Compound & Case & Functional & Remark & Result \\
\hline
fluorinated monoclinic HfO2(-111), with 18.3 F per nm² & one impact of a neutral 25 eV Kr atom, incident along the normal, on a line that passes 1.14 Å from F 1.0 Å above the top and 1.30 Å from Hf 0.5 Å below the top, slab at 0 K & r2SCAN molecular dynamics & the total energy wasn't well conserved; one trajectory, not a mean & kinetic energy of the atoms that stay (at the run's end, after 317 fs) 7.41 eV; gain in potential energy (at the run's end, after 317 fs) 8.16 eV; energy carried off by the damping that stands for the surrounding solid (at the run's end, after 317 fs) 6.60 eV \\
bare germanium (100) with p(2×2) dimer buckling & one impact of a neutral 15 eV Ar atom, normal incidence aimed 1.00 Å from one Ge and 1.57 Å from another, these lying 1.6 Å and 3.0 Å below the top respectively, slab at 0 K & r2SCAN molecular dynamics & one trajectory, not a mean & kinetic energy of the atoms that stay (at the run's end, after 549 fs) 3.00 eV; gain in potential energy (at the run's end, after 549 fs) 4.81 eV; energy carried off by the damping that stands for the surrounding solid (at the run's end, after 549 fs) 3.40 eV \\
reconstructed amorphous Al$_2$O$_3$ with F & one impact of a neutral 15 eV Ar atom, normal incidence at 0 K, aimed 0.1 Å off the highest Al, the path missing an F 1.3 Å above the top by 0.84 Å and a top-level Al by 0.10 Å & r2SCAN molecular dynamics & one trajectory, not a mean; a learned potential made the glass & kinetic energy of the atoms that stay (at the run's end, after 267 fs) 4.87 eV; gain in potential energy (at the run's end, after 267 fs) 6.04 eV; energy carried off by the damping that stands for the surrounding solid (at the run's end, after 267 fs) 3.42 eV \\